Simulation summary

| Crystal | Symmetry | Functional | Remark | Highest Γ-point phonon frequency [1/cm] |
|---|---|---|---|---|
| Cs4SnS4 | P-43m | PBE | without LO-TO splitting | 306 |